CHC(C)NH₂/Co(0001) adsorption system
functional: rev-vdW-DF2
net Bader charge on the adsorbate: -0.79 e
work function change on adsorption (one adsorbate per 0.85 nm²): -1.05 eV
highest harmonic wavenumber of the adsorbate: 3562 cm-1

N₂H₄ on Ir(111) with 7.8 preadsorbed NH per nm², slab cell with a surface area of 1.03 nm²
functional: rev-vdW-DF2
remark: the layer rearranges into a higher form than its reference, and a lower one may exist
net Bader charge on the adsorbate: 0.15 e
work function change on adsorption: 0.04 eV
highest harmonic wavenumber of the adsorbate: 3385 cm-1

atomic H adsorbed on hydroxylated rutile SnO2(110), with 4.7 terminal OH and 4.7 bridging OH per nm², 0.78/nm² coverage
functional: r2SCAN+rVV10
remark: a self-trapped state could be lower; the gap nearly closes, so it's sensitive to the cell and method; a bond of the surface opens
net Bader charge on the adsorbate: 0.60 e
vacuum level shift on adsorption: -0.96 eV
magnitude of the adsorbate's Hirshfeld spin moment: 0.00 μB

O2 adsorbed on Ru(0001) precovered with 1.9 (Cp) per nm², 1.59 nm² cell
functional: rev-vdW-DF2
remark: an adsorbed state may be short-lived
net Bader charge on the adsorbate: -0.90 e
work function change on adsorption: 0.19 eV
highest harmonic wavenumber of the adsorbate: 601 cm-1

CHCHCHCHCH/Mo(110) adsorption system
functional: rev-vdW-DF2
net Bader charge on the adsorbate: -1.56 e
work function change on adsorption (one adsorbate per 1.12 nm²): -0.51 eV
highest harmonic wavenumber of the adsorbate: 3059 cm-1

AsEt3 adsorbed on α-cristobalite SiO2(101) with 4.9 single silanols per nm², coverage 0.61 per nm², intact
functional: r2SCAN+rVV10
net Bader charge on the adsorbate: 0.09 e
vacuum level shift on adsorption: -0.41 eV

COH adsorbed on the Si-terminated NiSi₂(111) surface
functional: rev-vdW-DF2
net Bader charge on the adsorbate: -1.25 e
work function change on adsorption (one adsorbate per 1.15 nm²): -0.08 eV
highest harmonic wavenumber of the adsorbate: 3587 cm-1

SiH₂N(CH₃)₂/CoSi(100) with mixed Co/Si termination
functional: rev-vdW-DF2
net Bader charge on the adsorbate: -0.09 e
work function change on adsorption (one adsorbate per 1.17 nm²): -0.88 eV
highest harmonic wavenumber of the adsorbate: 3034 cm-1

SiCl₄ on Si(111) terminated by one CH₃ group per surface Si atom, not dissociated, surface concentration 0.87E14 cm-2
functional: r2SCAN+rVV10
net Bader charge on the adsorbate: 0.00 e
vacuum level shift on adsorption: 0.00 eV

InEt3 adsorbed on bare β-Ga2O3(010), not dissociated, surface concentration 0.73E14 cm-2
functional: r2SCAN+rVV10
remark: partly dissociated, with a bond stretched by over 18%; the surface is metastable, as it has a lower form; at best metastable, as a reacted form is lower in r2SCAN+rVV10; a bond of the surface opens
net Bader charge on the adsorbate: 0.35 e
vacuum level shift on adsorption: -0.85 eV

CoCp2 adsorbed on hydroxylated α-Al2O3(0001), with 15.3 bridging OH per nm², not dissociated, surface concentration 0.73E14 cm-2
functional: r2SCAN+rVV10
net Bader charge on the adsorbate: 0.00 e
vacuum level shift on adsorption: 0.10 eV
magnitude of the adsorbate's Hirshfeld spin moment: 0.99 μB

RuCp2 adsorbed on fluorinated bixbyite In2O3(111), with 3.4 bridging F per nm², coverage 0.56 per nm², intact
functional: r2SCAN+rVV10
net Bader charge on the adsorbate: 0.11 e
vacuum level shift on adsorption: -0.71 eV

CH3 adsorbed on Al-terminated θ-CuAl2(001) precovered with 2.2 acac per nm², 1.83 nm² cell, acac: acetylacetonate
functional: rev-vdW-DF2
remark: the surface itself rearranges; the layer rearranges into a higher form than its reference, and a lower one may exist; the layer has a lower arrangement that the search missed
net Bader charge on the adsorbate: -0.71 e
work function change on adsorption: -0.17 eV
highest harmonic wavenumber of the adsorbate: 3009 cm-1

benzotriazole adsorbed on a free monolayer of MoS2, not dissociated, surface concentration 0.72E14 cm-2
functional: r2SCAN+rVV10
net Bader charge on the adsorbate: 0.02 e
vacuum level shift on adsorption: -0.09 eV

GaMe3 adsorbed on bare wurtzite ZnO(10-10), not dissociated, surface concentration 0.75E14 cm-2
functional: r2SCAN+rVV10
remark: partly dissociated, with a bond stretched by over 18%
net Bader charge on the adsorbate: 0.15 e
vacuum level shift on adsorption: -0.10 eV

P adatom on Rh(211)
functional: rev-vdW-DF2
net Bader charge on the adsorbate: 0.02 e
work function change on adsorption (one adsorbate per 1.07 nm²): 0.04 eV
highest harmonic wavenumber of the adsorbate: 290 cm-1